Computed values

Within r2SCAN+rVV10, KYbAsS4 (P21/m) is found to have a formation energy of -1.16 eV per atom.

Within r2SCAN+rVV10 shifted to the HSE06 gap, WMo2Te4Se2 (P-6m2) is found to have a refractive index at 589 nm (across c) of 4.90 and a refractive index at 589 nm (along c) of 3.61.

Fe3Ni3Pt2 (Pmmm) was studied in DFT (r2SCAN), where its formation energy equals -0.24 eV per atom.

C10H28Cl2N2O2S2 (P-1) was studied in r2SCAN+rVV10, where its mean Bader basin volume (C) equals 9.1 Å³, its mean Bader basin volume (H) equals 5.5 Å³, its mean Bader basin volume (O) equals 17.7 Å³, its mean Bader basin volume (N) equals 12.7 Å³, its mean Bader basin volume (S) equals 17.3 Å³ and its mean Bader basin volume (Cl) equals 33.9 Å³.

Within DFT (r2SCAN), Sr2Ag3Zn4Sn (P-4m2) is found to have a plasma frequency of 4.38 eV, a rms Fermi velocity of 5.79 ×10⁵ m/s, a resistivity times mean free path of 16.6 ×10⁻¹⁶ Ω m², a lowest plasma frequency of 2.34 eV, a highest plasma frequency of 5.10 eV and a resistivity times mean free path along best axis of 12.5 ×10⁻¹⁶ Ω m².

Ti8GeBi2 (C2/m) was studied in DFT (r2SCAN), where its magnetic moment equals 0.09 μB per atom.

Within DFT (r2SCAN), CaMgAg6 (Pmm2) is found to have an elastic constant (C44) of 24.1 GPa, an elastic constant (C55) of 19.3 GPa and an elastic constant (C66) of 24.4 GPa.

Bi12NbO20 (I23) was studied in DFT (r2SCAN), where its field gradient Vzz (Bi) equals -58.4 ×10²¹ V/m², its field gradient's asymmetry (Bi) equals 0.25, its quadrupole coupling size (Bi) equals 596 MHz, its highest NQR line (Bi) equals 98.8 MHz and its field gradient Vzz (Nb) equals 0.00 ×10²¹ V/m².